Simulation summary

DFT-LDA run on α-In2Se3-type monolayer of Al2Se3 at the transition state of uniform reversal with its dipole like the polar form's, fourfold site at the bottom and sixfold site at the top, vertical D/ε0 field applied, sign positive up, ionic positions fixed (remark: not checked against measurements) finished: E_rel w.r.t. the polar form at an E-field of 2 V/nm = 58.33 meV per 5-atom cell